crystal, space group, case, theory, remark, result
SnCSi2O8, C2, -, PBE+D3(BJ), -, mean electron mass 0.68 m_e
MoGePt, I4mm, -, MACE-MPA-0 (machine-learned potential), doubtful: it relaxed to a cell whose proportions differ from the given one's by over 8%, lowest optical phonon at the zone centre (negative if imaginary) 72.65 cm⁻¹
GaTlPAs, Pmm2, +0.75% isotropic strain within the (001) plane, DFT-PBEsol, -, "energy relative to the unstrained cell 0.683 meV/atom; mean in-plane stress, positive in tension 0.645 GPa"
NiCu7, Fm-3m, -0.8% isotropic strain within the (001) plane, DFT-PBEsol, -, "density of states within about 0.2 eV of the Fermi level 0.322 states/eV per atom; energy relative to the unstrained cell 0.790 meV/atom; mean in-plane stress, positive in tension -1.319 GPa"
δ-WN, P-6m2, -, CHGNet 0.3.0 (machine-learned potential), -, lowest optical phonon at the zone centre (negative if imaginary) 227.8 cm⁻¹
Ga2PAs, P3m1, -, DFT (LDA), -, volume 20.8 Å³/atom
SnGeSi2O8, Cmmm, -1.6% biaxial strain in the (001) plane, HSE03, -, calculated band gap 4.01 eV
Nb5Ti2, C2/m, -, MACE-MPA-0 (machine-learned potential), -, volume 18.0 Å³/atom
Al3CuCo, I4mm, +1% isotropic strain within the (001) plane, CHGNet 0.3.0 (machine-learned potential), -, volume 13.2 Å³/atom
Al3GaSe6, Cm, -, DFT (LDA), -, volume 21.4 Å³/atom
GaInCu2O4, P2/m, -, GW (G0W0 from PBEsol), -, calculated smallest direct gap 1.758 eV
MoVN2, P3m1, -, DFT-PBE, -, volume 9.4 Å³/atom
ZnMnS2, Cm, +1.5% isotropic strain within the (001) plane, PET-OMat-S (machine-learned potential), -, "energy relative to the unstrained cell 3.435 meV/atom; mean in-plane stress, positive in tension 1.679 GPa"
Al2AsSb, P-4m2, P-4m2-ordered, DFT-PBEsol, -, lattice constant a 4.188 Å; lattice constant c 5.931 Å; density 4.002 g/cm³; mean distance to the nearest neighbour 2.534 Å
GaZn2Tb, Fm-3m, -, MACE-MPA-0 (machine-learned potential), -, volume 18.3 Å³/atom
AgLiS, F-43m, -, DFT-PBEsol, -, lattice constant a 5.898 Å; density 4.755 g/cm³; mean distance to the nearest neighbour 2.554 Å
PdCoSi2, P21, uniaxially strained by -1.2% along [100], DFT-PBEsol, -, volume 12.2 Å³/atom
TaVW2, Pmmm, -, DFT-PBEsol, -, volume 15.5 Å³/atom
ZnMgO2, I41/amd, -, DFT-PBEsol, -, lattice constant a 4.236 Å; lattice constant c 8.514 Å; density 5.291 g/cm³; mean distance to the nearest neighbour 2.101 Å; shortest distance from Zn to its first shell of neighbours 2.118 Å; longest distance from Zn to its first shell of neighbours 2.162 Å
orthorhombic VCrO4, Cmcm, -, PW91, -, net moment 0.50 μB/atom
MoSnS3Te, P3m1, -, PBE+D3(BJ), -, energy of formation -0.47 eV/atom
PtNi3, Pm-3m, on the lattice of MnNi3, DFT-PBE, -, density of states within about 0.2 eV of the Fermi level 1.555 states/eV per atom; spin polarisation near the Fermi level -53.22 %; largest spin moment on one atom 0.576 μB
RhPd, P4/mmm, -2.4% uniaxial strain along [110], MACE-MPA-0 (machine-learned potential), -, lowest optical phonon at the zone centre (negative if imaginary) 129.2 cm⁻¹
Zr4HfO10, I4/m, -, DFT-PBE, -, bulk modulus 238 GPa